Computed values

Within DD-PBE0 on HSE06 geometries, the point defect Au(Ga) in indium gallium zinc oxide (P2/m, #10) (Ga and Zn ordered in rows, charge +1, spin 1/2, about Cs symmetry, nucleus: O with 1 Ga at 1.85 Å, 1 Au at 1.99 Å and 1 Zn at 2.04 Å, 3.42 Å from the atom with the most spin, mean of 2 alike) (remark: the sign means little, as η is near 1) is found to have an oxygen-17 quadrupole coupling constant (QCC) of -7.43 MHz. interstitial hydrogen in amorphous indium gallium zinc oxide (In:Ga:Zn = 3:1:1) (mean over sites) was studied in HSE06 + transition-state theory with r2SCAN prefactors (remark: a learned potential made the glass; not checked against measurements; in r2SCAN it would probably ionise first at some sites), where its log₁₀ Γ (Γ in s⁻¹), minimum-barrier H hop between metal sites, charge -1, T = 100 °C equals 3.0, its log₁₀ Γ (Γ in s⁻¹), minimum-barrier H hop between metal sites, charge -1, T = 250 °C equals 5.7 and its log₁₀ Γ (Γ in s⁻¹), minimum-barrier H hop between metal sites, charge -1, T = 400 °C equals 7.3. Within r2SCAN + Landauer transport, substitutional S (Si site) at the (101) twin boundary of NiSi in the MnP structure (0.99 solute atoms per nm²) (remark: this method missed its lab check on pure metals' clean boundaries; a lower structure may exist; may not be converged) is found to have a ΔRA relative to the clean boundary of -0.080 fΩ m², a specific resistance (resistance × area) of 1.60 fΩ m², an average probability of electron reflection of 49.9 % and a Landauer conductance per unit area of 0.3126 ×10¹⁵ S/m². Within r2SCAN + transition-state theory with r2SCAN vibrations, the point defect V(Al) in Pd-Al compound Pd2Al3 (P-3m1, #164) (remark: this method missed its lab check on diffusion in compounds) is found to have a log10 of the defect diffusivity in the basal plane in cm²/s at 300 °C of -11.1.